Simulation summary

An O atom (bonded to 3 In and 1 Zn; to 4 In and 1 Zn without the defect; 3.54 Å from the defect) at an O vacancy (charge 0; the missing O was bonded to 4 In; nearest metals In at 1.5 Å, In at 2.1 Å, In at 2.2 Å, In at 2.6 Å and Zn at 3.7 Å) in a-In–Ga–Zn–O with cation ratio In:Ga:Zn = 5:1:6 was studied in r2SCAN (remark: such values missed their lab check; a learned potential made the glass), where its quadrupole coupling C_Q of ¹⁷O equals 1.76 MHz and its field-gradient asymmetry η equals 0.13.
An O atom (bonded to 2 In and 1 Ga at 1.81 to 2.09 Å) in non-crystalline InGaZnO$_4$ formed by cooling at 270 kelvin per picosecond (defect-free, quenched sample 4) was studied in r2SCAN (remark: such values missed their lab check; a learned potential made the glass), where its quadrupole coupling C_Q of ¹⁷O equals 4.44 MHz and its field-gradient asymmetry η equals 0.42.
Within HSE06 on r²SCAN geometries, an O atom (bonded to 2 Ga and 1 Zn; 2.83 Å from the defect) at an O vacancy holding one H (charge +1; as H on metal; the missing O was bonded to 1 In and 2 Ga; nearest metals Ga at 1.9 Å, In at 2.5 Å, Ga at 2.9 Å, Ga at 2.9 Å and Ga at 3.3 Å) in a-In–Ga–Zn–O with cation ratio In:Ga:Zn = 1:4:1 (remark: such values missed their lab check; a learned potential made the glass; the sign means little, as η is near 1) is found to have a quadrupole coupling C_Q of ¹⁷O of 5.05 MHz.
Within r2SCAN, an O atom (bonded to 2 In and 2 Zn at 1.94 to 2.42 Å) in amorphous In-Ga-Zn oxide (In:Ga:Zn = 3:1:2) (defect-free, quenched sample 2) (remark: such values missed their lab check; a learned potential made the glass) is found to have a quadrupole coupling C_Q of ¹⁷O of -2.65 MHz and a field-gradient asymmetry η of 0.35.
Within r2SCAN, an O atom (bonded to 1 In, 1 Ga and 1 Zn; 3.54 Å from the defect) at interstitial H (charge -1; as a hydroxyl; nearest metals Zn at 2.6 Å, In at 2.7 Å, In at 2.7 Å, Zn at 2.9 Å and In at 2.9 Å) in amorphous In-Ga-Zn oxide (In:Ga:Zn = 2:1:2) (remark: such values missed their lab check; a learned potential made the glass; it may ionize in a larger cell; metals trap two of the electrons, and in HSE06 such forms are almost never as stable as charge +1) is found to have a quadrupole coupling C_Q of ¹⁷O of 4.12 MHz and a field-gradient asymmetry η of 0.71.
Within r2SCAN, an O atom (bonded to 1 In and 3 Zn; 3.07 Å from the defect) at an O vacancy (charge 0; the missing O was bonded to 1 In, 1 Ga and 1 Zn; nearest metals Ga at 1.7 Å, In at 1.8 Å, Zn at 2.5 Å, Zn at 3.3 Å and Zn at 3.5 Å) in a-In–Ga–Zn–O with cation ratio In:Ga:Zn = 1:3:6 (remark: such values missed their lab check; a learned potential made the glass) is found to have a quadrupole coupling C_Q of ¹⁷O of -2.40 MHz and a field-gradient asymmetry η of 0.55.
Within r2SCAN, an O atom (bonded to 2 Ga and 1 Zn; 3.47 Å from the defect) at interstitial H (charge +1; as a hydroxyl; nearest metals Ga at 2.3 Å, Zn at 2.6 Å, Ga at 2.9 Å, In at 3.1 Å and Ga at 3.2 Å) in a-In–Ga–Zn–O with cation ratio In:Ga:Zn = 2:2:1 (remark: such values missed their lab check; a learned potential made the glass; includes a lasting rearrangement of the glass; the sign means little, as η is near 1) is found to have a quadrupole coupling C_Q of ¹⁷O of 5.24 MHz and a field-gradient asymmetry η of 0.90.
An O atom (bonded to 1 In, 2 Ga and 1 Zn at 1.89 to 2.61 Å) in a-In–Ga–Zn–O with cation ratio In:Ga:Zn = 4:2:3 (defect-free, quenched sample 2) was studied in r2SCAN (remark: such values missed their lab check; a learned potential made the glass), where its quadrupole coupling C_Q of ¹⁷O equals -3.37 MHz and its field-gradient asymmetry η equals 0.86.
An O atom (bonded to 3 In and 1 Ga; 2.86 Å from the defect) at interstitial H (charge -1; as H on metal; nearest metals In at 1.8 Å, In at 2.2 Å, Ga at 2.6 Å, In at 2.8 Å and In at 3.4 Å) in a-In–Ga–Zn–O with cation ratio In:Ga:Zn = 3:1:1 was studied in r2SCAN (remark: such values missed their lab check; a learned potential made the glass; usually not the lowest form at this charge; includes a lasting rearrangement of the glass), where its quadrupole coupling C_Q of ¹⁷O equals -3.01 MHz and its field-gradient asymmetry η equals 0.68.
An O atom (bonded to 2 In, 1 Ga and 1 Zn; 3.12 Å from the defect) at an O vacancy (charge 0; the missing O was bonded to 2 In and 2 Zn; nearest metals Zn at 1.7 Å, Zn at 1.8 Å, In at 2.4 Å, In at 2.7 Å and Zn at 2.7 Å) in a-In–Ga–Zn–O with cation ratio In:Ga:Zn = 5:1:3 was studied in LAK on r²SCAN geometries (remark: such values missed their lab check; a learned potential made the glass), where its quadrupole coupling C_Q of ¹⁷O equals -3.38 MHz.
An O atom (bonded to 1 In and 2 Ga; 1.71 Å from the defect) at interstitial H (charge +1; as a hydroxyl; nearest metals In at 2.5 Å, In at 2.7 Å, In at 2.7 Å, Ga at 2.8 Å and Ga at 2.9 Å) in amorphous In-Ga oxide (In:Ga = 3:1) was studied in HSE06 on r²SCAN geometries (remark: such values missed their lab check; a learned potential made the glass; includes a lasting rearrangement of the glass), where its quadrupole coupling C_Q of ¹⁷O equals -3.66 MHz.
An O atom (bonded to 2 Ga and 1 Zn; 3.80 Å from the defect) at an O vacancy (charge +2; the missing O was bonded to 1 Ga and 2 Zn; nearest metals Zn at 2.5 Å, Zn at 2.5 Å, Ga at 2.9 Å, Ga at 3.1 Å and Ga at 3.4 Å) in amorphous Ga-Zn-O with Ga:Zn = 1:2 was studied in LAK on r²SCAN geometries (remark: such values missed their lab check; a learned potential made the glass; includes a lasting rearrangement of the glass), where its quadrupole coupling C_Q of ¹⁷O equals 5.31 MHz.
An O atom (bonded to 3 In at 2.07 to 2.15 Å) in amorphous In-Ga-Zn oxide (In:Ga:Zn = 2:1:1) (defect-free, quenched sample 1) was studied in r2SCAN (remark: such values missed their lab check; a learned potential made the glass; the sign means little, as η is near 1), where its quadrupole coupling C_Q of ¹⁷O equals -5.16 MHz and its field-gradient asymmetry η equals 0.91.
Within r2SCAN, an O atom (bonded to 2 In and 1 Ga; 2.87 Å from the defect) at an O vacancy holding two H (charge 0; as two H on metals; the missing O was bonded to 2 In and 1 Ga; nearest metals Ga at 1.9 Å, In at 2.1 Å, In at 2.2 Å, Ga at 3.6 Å and In at 3.7 Å) in amorphous In-Ga-O with In:Ga = 1:1 (remark: such values missed their lab check; a learned potential made the glass) is found to have a quadrupole coupling C_Q of ¹⁷O of 5.18 MHz and a field-gradient asymmetry η of 0.33.
Within r2SCAN, an O atom (bonded to 1 Ga and 2 Zn; 3.40 Å from the defect) at an O vacancy (charge +2; the missing O was bonded to 2 In and 2 Zn; nearest metals Zn at 2.1 Å, In at 2.1 Å, In at 2.5 Å, Zn at 2.7 Å and Zn at 3.3 Å) in amorphous In-Ga-Zn oxide (In:Ga:Zn = 1:1:2) (remark: such values missed their lab check; a learned potential made the glass) is found to have a quadrupole coupling C_Q of ¹⁷O of 4.85 MHz and a field-gradient asymmetry η of 0.60.
An O atom (bonded to 2 Ga and 1 Zn; 3.02 Å from the defect) at an O vacancy holding one H (charge +1; as H on metal; the missing O was bonded to 3 Ga; nearest metals Ga at 1.7 Å, Ga at 2.7 Å, Zn at 3.2 Å, Ga at 3.3 Å and Zn at 3.5 Å) in a-In–Ga–Zn–O with cation ratio In:Ga:Zn = 1:2:1 was studied in LAK on r²SCAN geometries (remark: such values missed their lab check; a learned potential made the glass; the sign means little, as η is near 1), where its quadrupole coupling C_Q of ¹⁷O equals -2.60 MHz.
An O atom (bonded to 4 In; 3.91 Å from the defect) at an O vacancy (charge +2; the missing O was bonded to 3 In; nearest metals In at 2.2 Å, In at 2.2 Å, In at 2.8 Å, In at 3.3 Å and In at 3.6 Å) in amorphous In-Zn-O with In:Zn = 2:1 was studied in LAK on r²SCAN geometries (remark: such values missed their lab check; a learned potential made the glass; includes a lasting rearrangement of the glass), where its quadrupole coupling C_Q of ¹⁷O equals 1.32 MHz.
Within r2SCAN, an O atom (bonded to 1 In, 1 Ga and 2 Zn; 2.65 Å from the defect) at an O vacancy holding one H (charge -1; as H on metal; the missing O was bonded to 1 In, 2 Ga and 1 Zn; nearest metals Ga at 1.3 Å, In at 1.7 Å, Zn at 2.7 Å, Ga at 3.1 Å and Zn at 3.3 Å) in a-In–Ga–Zn–O with cation ratio In:Ga:Zn = 2:1:3 (remark: such values missed their lab check; a learned potential made the glass; metals trap two of the electrons, and in HSE06 such forms are almost never as stable as charge +1; the sign means little, as η is near 1) is found to have a quadrupole coupling C_Q of ¹⁷O of -3.19 MHz and a field-gradient asymmetry η of 0.93.
Within r2SCAN, an O atom (bonded to 3 In and 1 Zn; 3.77 Å from the defect) at an O vacancy holding two H (charge 0; as two H on metals; the missing O was bonded to 4 In; nearest metals In at 2.3 Å, In at 2.6 Å, In at 2.6 Å, In at 2.8 Å and Zn at 3.0 Å) in amorphous In-Zn-O with In:Zn = 1:2 (remark: such values missed their lab check; a learned potential made the glass) is found to have a quadrupole coupling C_Q of ¹⁷O of 2.34 MHz and a field-gradient asymmetry η of 0.45.
An O atom (bonded to 4 In; 2.72 Å from the defect) at interstitial H (charge -1; as H on metal; nearest metals In at 1.9 Å, In at 2.0 Å, In at 2.9 Å, In at 3.0 Å and In at 3.2 Å) in amorphous In$_2$O$_3$ was studied in LAK on r²SCAN geometries (remark: such values missed their lab check; a learned potential made the glass; usually not the lowest form at this charge; the sign means little, as η is near 1), where its quadrupole coupling C_Q of ¹⁷O equals -0.49 MHz.
Within HSE06 on r²SCAN geometries, an O atom (bonded to 2 Ga and 1 Zn; 2.76 Å from the defect) (the lower in coupling of 2 such) at an O vacancy (charge 0; the missing O was bonded to 2 Ga and 2 Zn; nearest metals Ga at 1.4 Å, Ga at 1.6 Å, Zn at 2.1 Å, Zn at 2.6 Å and Ga at 3.4 Å) in amorphous Ga-Zn-O with Ga:Zn = 2:1 (remark: such values missed their lab check; a learned potential made the glass) is found to have a quadrupole coupling C_Q of ¹⁷O of 6.09 MHz.
Within r2SCAN, an O atom (bonded to 3 In; to 4 In without the defect; 2.26 Å from the defect) at an O vacancy (charge +2; the missing O was bonded to 4 In; nearest metals In at 2.2 Å, In at 2.5 Å, In at 2.6 Å, In at 2.6 Å and In at 3.7 Å) in a-In–Ga–Zn–O with cation ratio In:Ga:Zn = 10:1:1 (remark: such values missed their lab check; a learned potential made the glass) is found to have a quadrupole coupling C_Q of ¹⁷O of 5.53 MHz and a field-gradient asymmetry η of 0.48.
An O atom (bonded to 2 Ga and 1 Zn; 2.77 Å from the defect) at an O vacancy (charge 0; the missing O was bonded to 3 Ga; nearest metals Ga at 1.5 Å, Ga at 1.9 Å, Ga at 2.5 Å, Ga at 3.1 Å and Ga at 3.5 Å) in amorphous Ga-Zn-O with Ga:Zn = 5:1 was studied in r2SCAN (remark: such values missed their lab check; a learned potential made the glass), where its quadrupole coupling C_Q of ¹⁷O equals -4.82 MHz and its field-gradient asymmetry η equals 0.73.
An O atom (bonded to 2 In and 1 Ga at 1.83 to 2.20 Å) in a-In–Ga–Zn–O with cation ratio In:Ga:Zn = 3:2:1 (defect-free, quenched sample 2) was studied in r²SCAN with semicore states (remark: such values missed their lab check; a learned potential made the glass), where its quadrupole coupling C_Q of ¹⁷O equals 4.98 MHz.
An O atom (bonded to 2 In and 1 Ga; 2.69 Å from the defect) at an O vacancy holding two H (charge 0; as two H on metals; the missing O was bonded to 4 In; nearest metals In at 2.2 Å, In at 2.2 Å, In at 2.2 Å, In at 2.3 Å and In at 3.7 Å) in a-In–Ga–Zn–O with cation ratio In:Ga:Zn = 4:1:1 was studied in HSE06 on r²SCAN geometries (remark: such values missed their lab check; a learned potential made the glass; includes a lasting rearrangement of the glass), where its quadrupole coupling C_Q of ¹⁷O equals 4.96 MHz.
An O atom (bonded to 3 Zn at 1.87 to 1.89 Å) in amorphous Ga-Zn-O with Ga:Zn = 1:1 (defect-free, quenched sample 1) was studied in r²SCAN with semicore states (remark: such values missed their lab check; a learned potential made the glass), where its quadrupole coupling C_Q of ¹⁷O equals 4.14 MHz.
An O atom (neighbours Zn at 2.06 Å (which has 4 O), Zn at 2.07 Å (5 O), In at 2.07 Å (5 O), In at 2.19 Å (5 O); 2.52 Å from the defect) at an O vacancy (charge +2; the missing O was bonded to 3 In and 1 Zn; nearest metals Zn at 2.1 Å, In at 2.4 Å, In at 2.6 Å, In at 2.7 Å and Zn at 2.8 Å) in amorphous In-Zn-O with In:Zn = 1:1 was studied in LAK on r²SCAN geometries (remark: such values missed their lab check; a learned potential made the glass), where its quadrupole coupling C_Q of ¹⁷O equals 2.15 MHz and its field-gradient asymmetry η equals 0.87.
Within LAK on r²SCAN geometries, an O atom (bonded to 3 Ga at 1.86 to 1.93 Å) in amorphous Ga2O3 (defect-free, quenched sample 4) (remark: such values missed their lab check; a learned potential made the glass) is found to have a quadrupole coupling C_Q of ¹⁷O of 5.49 MHz.
Within r2SCAN, an O atom (bonded to 1 Ga and 3 Zn; 3.92 Å from the defect) at interstitial H (charge -1; as a hydroxyl; nearest metals Zn at 2.3 Å, In at 2.6 Å, Ga at 2.7 Å, In at 2.8 Å and Ga at 2.8 Å) in amorphous In-Ga-Zn oxide (In:Ga:Zn = 1:1:4) (remark: such values missed their lab check; a learned potential made the glass; it may ionize in a larger cell; metals trap two of the electrons, and in HSE06 such forms are almost never as stable as charge +1; the sign means little, as η is near 1) is found to have a quadrupole coupling C_Q of ¹⁷O of 3.38 MHz and a field-gradient asymmetry η of 0.98.
Within LAK on r²SCAN geometries, an O atom (bonded to 2 In and 2 Zn at 2.05 to 2.24 Å) in amorphous In-Zn oxide (In:Zn = 1:3) (defect-free, quenched sample 3) (remark: such values missed their lab check; a learned potential made the glass) is found to have a quadrupole coupling C_Q of ¹⁷O of 2.81 MHz.
Within r2SCAN, an O atom (bonded to 2 Ga and 1 Zn; 3.10 Å from the defect) at an O vacancy (charge +2; the missing O was bonded to 1 In, 1 Ga and 2 Zn; nearest metals In at 2.4 Å, Zn at 2.5 Å, Zn at 2.8 Å, Ga at 3.0 Å and Ga at 3.3 Å) in amorphous In-Ga-Zn oxide (In:Ga:Zn = 1:3:2) (remark: such values missed their lab check; a learned potential made the glass) is found to have a quadrupole coupling C_Q of ¹⁷O of 4.98 MHz and a field-gradient asymmetry η of 0.47.
An O atom (bonded to 3 Ga at 1.82 to 2.01 Å) in amorphous In-Ga-O with In:Ga = 1:5 (defect-free, quenched sample 2) was studied in r2SCAN (remark: such values missed their lab check; a learned potential made the glass; the sign means little, as η is near 1), where its quadrupole coupling C_Q of ¹⁷O equals 4.38 MHz and its field-gradient asymmetry η equals 0.98.